Mg2Ag3Zn4 (space group C2/m)
functional: DFT (r2SCAN)
first-neighbor distance r(Zn–Zn): 2.71 Å
shortest Ag–Zn distance: 2.72 Å
shortest Mg–Ag distance: 2.78 Å

tetragonal Mg4AgGa5 (space group P4/mmm)
functional: DFT (r2SCAN)
shortest Ag–Ga distance: 2.86 Å
shortest Mg–Ga distance: 2.94 Å

CsMgPS4 (space group P21/m)
functional: r2SCAN+rVV10
shortest P–S distance: 2.02 Å
shortest Mg–S distance: 2.53 Å
shortest Cs–S distance: 3.33 Å

tetragonal ScMgRh2 (space group P4/mmm)
functional: DFT (r2SCAN)
shortest Mg–Rh distance: 2.72 Å
shortest Sc–Rh distance: 2.73 Å

K2TbErTe4 (space group P2/m)
functional: r2SCAN+rVV10
shortest Er–Te distance: 3.07 Å
shortest Tb–Te distance: 3.09 Å
shortest K–Te distance: 3.46 Å

tetragonal ZrIr2Zn (space group P4/mmm)
functional: DFT (r2SCAN)
shortest Ir–Zn distance: 2.74 Å
shortest Zr–Ir distance: 2.74 Å

GeAs2 (space group Pbam)
functional: r2SCAN+rVV10
shortest Ge–As distance: 2.43 Å
first-neighbor distance r(As–As): 2.49 Å

MnVO4 (space group Cmcm)
functional: r2SCAN+U
shortest V–O distance: 1.68 Å
shortest Mn–O distance: 1.87 Å

monoclinic Sr2Mg(OH)6 (space group P21/c)
functional: DFT (r2SCAN)
shortest O–H distance: 0.96 Å
shortest Mg–O distance: 2.04 Å
shortest Sr–O distance: 2.52 Å

rhombohedral HfPd12Au6 (space group R-3)
functional: DFT (r2SCAN)
first-neighbor distance r(Pd–Pd): 2.77 Å
shortest Hf–Pd distance: 2.79 Å
shortest Pd–Au distance: 2.80 Å

tetragonal Ta2Ni2Ir (space group P4/mbm)
functional: DFT (r2SCAN)
first-neighbor distance r(Ni–Ni): 2.35 Å
shortest Ta–Ni distance: 2.45 Å
shortest Ni–Ir distance: 2.66 Å

monoclinic Pb8Zr5Ti3O24 (space group Pm)
functional: DFT (r2SCAN)
shortest Ti–O distance: 1.76 Å
shortest Zr–O distance: 1.98 Å
shortest Pb–O distance: 2.35 Å

tetragonal Cu2MoSe4 (space group P-42m)
functional: r2SCAN+rVV10
shortest Mo–Se distance: 2.36 Å
shortest Cu–Se distance: 2.40 Å

triclinic RbLi2OsCl8 (space group P-1)
functional: r2SCAN+rVV10
shortest Li–Cl distance: 2.25 Å
shortest Os–Cl distance: 2.28 Å
shortest Rb–Cl distance: 3.42 Å

monoclinic C10H12Br4CuN2 (space group C2/c)
functional: r2SCAN+rVV10
shortest N–H distance: 1.03 Å
shortest H–C distance: 1.08 Å
shortest Cu–Br distance: 2.38 Å

monoclinic BaAlH4I (space group C2/m)
functional: DFT (r2SCAN)
shortest Al–H distance: 1.60 Å
shortest Ba–H distance: 2.53 Å
shortest H–I distance: 3.45 Å

LiNbSeS (space group P-3m1)
functional: DFT (r2SCAN)
shortest Nb–S distance: 2.52 Å
shortest Li–S distance: 2.58 Å
shortest Nb–Se distance: 2.61 Å
shortest Li–Se distance: 2.65 Å

orthorhombic Pd14PtAl (space group Amm2)
functional: DFT (r2SCAN)
shortest Pd–Al distance: 2.72 Å
first-neighbor distance r(Pd–Pd): 2.73 Å
shortest Pd–Pt distance: 2.73 Å

orthorhombic SrCaGaGe (space group Amm2)
functional: DFT (r2SCAN)
shortest Ga–Ge distance: 2.61 Å
shortest Ca–Ga distance: 3.20 Å
shortest Sr–Ge distance: 3.24 Å

Y4O (space group Pm-3m)
functional: DFT (r2SCAN)
shortest Y–O distance: 2.50 Å
first-neighbor distance r(Y–Y): 3.54 Å

orthorhombic YTaCo2Sb2 (space group Pmn21)
functional: DFT (r2SCAN)
shortest Ta–Co distance: 2.36 Å
shortest Co–Sb distance: 2.50 Å
shortest Y–Co distance: 2.72 Å

orthorhombic TaMoRhPt (space group Pmmm)
functional: DFT (r2SCAN)
shortest Rh–Pt distance: 2.77 Å
shortest Ta–Mo distance: 2.77 Å

AgN2Br (space group Amm2)
functional: r2SCAN+rVV10
first-neighbor distance r(N–N): 1.10 Å
shortest Ag–Br distance: 2.60 Å

tetragonal SrCa4La (space group P4/mmm)
functional: DFT (r2SCAN)
shortest Ca–La distance: 3.82 Å
first-neighbor distance r(Ca–Ca): 3.90 Å
first-neighbor distance r(Sr–Sr): 4.05 Å

Sc4SnO (space group C2/c)
functional: DFT (r2SCAN)
shortest Sc–O distance: 2.21 Å
shortest Sc–Sn distance: 3.00 Å

TlZnVF6 (space group Imma)
functional: r2SCAN+U
shortest V–F distance: 1.91 Å
shortest Zn–F distance: 1.98 Å
shortest Tl–F distance: 2.68 Å

monoclinic IrSe2F (space group C2/m)
functional: DFT (r2SCAN)
shortest Ir–F distance: 2.14 Å
shortest Ir–Se distance: 2.39 Å

tetragonal YNi3Ga4 (space group P4/mmm)
functional: DFT (r2SCAN)
first-neighbor distance r(Ni–Ni): 2.30 Å
shortest Ni–Ga distance: 2.42 Å
shortest Y–Ni distance: 3.05 Å

rhombohedral Rb2Cu3RhF12 (space group R-3m)
functional: DFT (r2SCAN)
shortest Cu–F distance: 1.89 Å
shortest Rh–F distance: 1.94 Å
shortest Rb–F distance: 3.02 Å

orthorhombic LaScGa3 (space group Cmcm)
functional: DFT (r2SCAN)
first-neighbor distance r(Ga–Ga): 2.43 Å
shortest Sc–Ga distance: 2.81 Å
shortest La–Ga distance: 3.23 Å

trigonal Ba2PdZn6 (space group P-3m1)
functional: DFT (r2SCAN)
shortest Pd–Zn distance: 2.58 Å
shortest Ba–Zn distance: 3.34 Å

LaAl2AmO6 (space group Imm2)
functional: DFT (r2SCAN)
shortest Al–O distance: 1.89 Å
shortest Am–O distance: 2.42 Å
shortest La–O distance: 2.44 Å